First-principles data

## Na<sub>6</sub>LaSb<sub>3</sub> (#166), temperature: 900, bands: hse06, carriers: electrons, doping: 19
AMSET without the carriers' screening of phonons (r2SCAN's bands fitted to HSE06's, with spin-orbit coupling) results
Seebeck coefficient with 10¹⁹ electrons per cm³ at 900 K by AMSET: -494 μV/K
peak power factor with electrons at 900 K by AMSET: 14.0 μW/(cm K²)
peak power factor with electrons at 900 K by AMSET along the best axis: 20.3 μW/(cm K²)
ratio of the best axis's peak power factor with electrons at 900 K by AMSET to the worst axis's at that doping: 12.0
peak figure of merit with electrons at 900 K for an assumed lattice: 0.86

## Ag3Ge5P6 (I-43m), temperature: 900, bands: hse06, carriers: electrons, doping: 19
AMSET without the carriers' screening of phonons (r2SCAN's bands fitted to HSE06's, with spin-orbit coupling) results
Seebeck coefficient with 10¹⁹ electrons per cm³ at 900 K by AMSET: -384 μV/K
peak power factor with electrons at 900 K by AMSET: 81.6 μW/(cm K²)
peak power factor with electrons at 900 K by AMSET along the best axis: 81.6 μW/(cm K²)
ratio of the best axis's peak power factor with electrons at 900 K by AMSET to the worst axis's at that doping: 1.0
peak figure of merit with electrons at 900 K for an assumed lattice: 2.89

## Ag<sub>3</sub>Sn<sub>2</sub>Ge<sub>3</sub>P<sub>6</sub> (#217), temperature: 900, bands: hse06, carriers: electrons, doping: 19
AMSET without the carriers' screening of phonons (r2SCAN's bands fitted to HSE06's, with spin-orbit coupling) results
Seebeck coefficient with 10¹⁹ electrons per cm³ at 900 K by AMSET: -243 μV/K

## MgSb2 (I4122), temperature: 900, bands: hse06, carriers: electrons, doping: 19
AMSET without the carriers' screening of phonons (r2SCAN's bands fitted to HSE06's, with spin-orbit coupling) results
Seebeck coefficient with 10¹⁹ electrons per cm³ at 900 K by AMSET: -442 μV/K
peak power factor with electrons at 900 K by AMSET: 64.5 μW/(cm K²)
peak power factor with electrons at 900 K by AMSET along the best axis: 79.9 μW/(cm K²)
ratio of the best axis's peak power factor with electrons at 900 K by AMSET to the worst axis's at that doping: 2.4
peak figure of merit with electrons at 900 K for an assumed lattice: 2.08

## Sr<sub>2</sub>HfSe<sub>4</sub> (#55), temperature: 900, bands: hse06, carriers: electrons, doping: 19
AMSET without the carriers' screening of phonons (r2SCAN's bands fitted to HSE06's, with spin-orbit coupling) results
Seebeck coefficient with 10¹⁹ electrons per cm³ at 900 K by AMSET: -461 μV/K
peak power factor with electrons at 900 K by AMSET: 5.4 μW/(cm K²)
peak power factor with electrons at 900 K by AMSET along the best axis: 16.4 μW/(cm K²)
ratio of the best axis's peak power factor with electrons at 900 K by AMSET to the worst axis's at that doping: 588.3
peak figure of merit with electrons at 900 K for an assumed lattice: 0.38

## Ba<sub>2</sub>Pb<sub>3</sub>O<sub>8</sub> (#12), temperature: 900, bands: hse06, carriers: electrons, doping: 19
AMSET without the carriers' screening of phonons (r2SCAN's bands fitted to HSE06's, with spin-orbit coupling) results
Seebeck coefficient with 10¹⁹ electrons per cm³ at 900 K by AMSET: -320 μV/K
peak power factor with electrons at 900 K by AMSET: 2.4 μW/(cm K²)
peak power factor with electrons at 900 K by AMSET along the best axis: 3.1 μW/(cm K²)
ratio of the best axis's peak power factor with electrons at 900 K by AMSET to the worst axis's at that doping: 2.0
peak figure of merit with electrons at 900 K for an assumed lattice: 0.18

## Se<sub>2</sub>S (#14), temperature: 900, bands: hse06, carriers: electrons, doping: 19
AMSET without the carriers' screening of phonons (r2SCAN's bands fitted to HSE06's, with spin-orbit coupling) results
Seebeck coefficient with 10¹⁹ electrons per cm³ at 900 K by AMSET: -553 μV/K
peak power factor with electrons at 900 K by AMSET: 14.8 μW/(cm K²)
peak power factor with electrons at 900 K by AMSET along the best axis: 29.2 μW/(cm K²)
ratio of the best axis's peak power factor with electrons at 900 K by AMSET to the worst axis's at that doping: 7.2
peak figure of merit with electrons at 900 K for an assumed lattice: 0.95

## ZrSn2Se4 (Pbam), temperature: 900, bands: hse06, carriers: electrons, doping: 19
AMSET without the carriers' screening of phonons (r2SCAN's bands fitted to HSE06's, with spin-orbit coupling) results
Seebeck coefficient with 10¹⁹ electrons per cm³ at 900 K by AMSET: -518 μV/K
peak power factor with electrons at 900 K by AMSET: 13.1 μW/(cm K²)
peak power factor with electrons at 900 K by AMSET along the best axis: 38.3 μW/(cm K²)
ratio of the best axis's peak power factor with electrons at 900 K by AMSET to the worst axis's at that doping: 141.1
peak figure of merit with electrons at 900 K for an assumed lattice: 0.84

## wurtzite BeTe (P63mc), temperature: 900, bands: hse06, carriers: electrons, doping: 19
AMSET without the carriers' screening of phonons (r2SCAN's bands fitted to HSE06's, with spin-orbit coupling) results
Seebeck coefficient with 10¹⁹ electrons per cm³ at 900 K by AMSET: -540 μV/K
peak power factor with electrons at 900 K by AMSET: 104.4 μW/(cm K²)
peak power factor with electrons at 900 K by AMSET along the best axis: 121.8 μW/(cm K²)
ratio of the best axis's peak power factor with electrons at 900 K by AMSET to the worst axis's at that doping: 1.7
peak figure of merit with electrons at 900 K for an assumed lattice: 2.65

## SnWO4 (Pnna), temperature: 900, bands: hse06, carriers: electrons, doping: 19
AMSET without the carriers' screening of phonons (r2SCAN's bands fitted to HSE06's, with spin-orbit coupling) results
Seebeck coefficient with 10¹⁹ electrons per cm³ at 900 K by AMSET: -507 μV/K
peak power factor with electrons at 900 K by AMSET: 3.5 μW/(cm K²)
peak power factor with electrons at 900 K by AMSET along the best axis: 6.6 μW/(cm K²)
ratio of the best axis's peak power factor with electrons at 900 K by AMSET to the worst axis's at that doping: 75.0
peak figure of merit with electrons at 900 K for an assumed lattice: 0.26

## CuScTe<sub>2</sub> (#156), temperature: 900, bands: hse06, carriers: electrons, doping: 19
AMSET without the carriers' screening of phonons (r2SCAN's bands fitted to HSE06's, with spin-orbit coupling) results
Seebeck coefficient with 10¹⁹ electrons per cm³ at 900 K by AMSET: -369 μV/K
peak power factor with electrons at 900 K by AMSET: 43.4 μW/(cm K²)
peak power factor with electrons at 900 K by AMSET along the best axis: 63.2 μW/(cm K²)
ratio of the best axis's peak power factor with electrons at 900 K by AMSET to the worst axis's at that doping: 14.2
peak figure of merit with electrons at 900 K for an assumed lattice: 1.76

## RaLa<sub>2</sub>ZnTe<sub>5</sub> (#140), temperature: 900, bands: hse06, carriers: electrons, doping: 19
AMSET without the carriers' screening of phonons (r2SCAN's bands fitted to HSE06's, with spin-orbit coupling) results
Seebeck coefficient with 10¹⁹ electrons per cm³ at 900 K by AMSET: -355 μV/K
peak power factor with electrons at 900 K by AMSET: 3.8 μW/(cm K²)
peak power factor with electrons at 900 K by AMSET along the best axis: 5.8 μW/(cm K²)
ratio of the best axis's peak power factor with electrons at 900 K by AMSET to the worst axis's at that doping: 368.9
peak figure of merit with electrons at 900 K for an assumed lattice: 0.27